Computed values

When Co2MgSc3 (space group P4/mmm) is calculated with HSE06 hybrid DFT, the bulk modulus K is 68 GPa.

We ran DFT-LDA on MoTaW2 (space group C2/m) and found that its V/N is 15.7 Å³ per atom.

We ran SCAN on SnGeSiN4 (space group Imma) (remark: doubtful: it includes the strain energy of another functional's geometry) and found that its formation energy is -0.19 eV atom⁻¹.

We ran r2SCAN meta-GGA on Br2CdF2Rb2 (space group I4/mmm) (in the Rb2CdF2Cl2 lattice) and found that its frequency of the lowest Γ-point optical mode (negative values denote imaginary frequencies) is 49.89 cm-1, its orientationally averaged electronic relative permittivity ε_r,∞ is 2.842, its polarization-averaged long-wavelength refractive index is 1.686 and its n_e − n_o is 0.088.